Simulation summary

[r2SCAN on HSE06 geometries] HfO2 (Pca21), Ta on Hf's site, charge -2, spin 1/2, about C1 symmetry, nucleus: O with 2 Hf at 2.03 to 2.10 Å and 1 Ta at 2.08 Å, 2.08 Å from the atom with the most spin (remark: this charge is never the stable one; the electron may be partly the host's own; in a test radical the isotropic part was over 25% off the all-electron value): ¹⁷O A_iso = -4.88 MHz, anisotropic ¹⁷O hyperfine coupling constant b (A∥ = a + 2b) = -5.02 MHz
[DD-PBE0 on HSE06 geometries] m-zirconia, N–Mg complex (N_O–Mg_Zr), charge 0, spin 1/2, on the O site with 3 Zr at a mean 2.09 Å, about C1 symmetry, nucleus: O with 3 Zr at 2.03 to 2.14 Å, 2.67 Å from the atom with the most spin: ¹⁷O A_iso = -11.9 MHz, anisotropic ¹⁷O hyperfine coupling constant b (A∥ = a + 2b) = -5.72 MHz, ¹⁷O C_Q = -0.55 MHz, spin-up minus spin-down electron count in the atom's Voronoi cell = 0.034 electrons
[DFT-HSE06] alpha-Al2O3 (R-3c), Si on Al's site next to Si on Al's site, charge +1, spin 1/2, about C1 symmetry, nucleus: O with 3 Al at 1.80 to 1.91 Å, 2.3 Å from the atom with the most spin (remark: this charge is never the stable one): ¹⁷O A_iso = -93.2 MHz, anisotropic ¹⁷O hyperfine coupling constant b (A∥ = a + 2b) = -11.6 MHz, ¹⁷O C_Q = 2.24 MHz, quadrupolar asymmetry parameter η_Q = 0.74, spin-up minus spin-down electron count in the atom's Voronoi cell = 0.083 electrons, s-orbital spin population in the atom's PAW sphere = 0.010 electrons
[r2SCAN on HSE06 geometries] HfZrO4 (Pc), Mg on Hf's site next to Ta on Hf's site, polar orthorhombic phase, Hf and Zr in alternate (001) planes, charge 0, spin 1/2, about C1 symmetry, nucleus: O with 2 Zr at 2.05 to 2.13 Å and 1 Hf at 2.15 Å, 2.8 Å from the atom with the most spin (remark: in a test radical the isotropic part was over 25% off the all-electron value): ¹⁷O A_iso = -5.96 MHz, anisotropic ¹⁷O hyperfine coupling constant b (A∥ = a + 2b) = -4.57 MHz